crystal  symmetry  functional  atomic volume [Å3/atom]
Ba2CuTaS5  Cmc21  r²SCAN  24
ScCo3Ru3P4  P-6m2, No. 187  r²SCAN  13